According to DFT (PBEsol), Os2SnZr (Fm-3m) has a C44 of 123.6 GPa, a Poisson's ratio (Hill) of 0.288, a longitudinal sound speed in the polycrystalline material of 5.156 km/s, a polycrystalline transverse sound velocity of 2.811 km/s and an elastic Debye temperature θD of 365.8 K.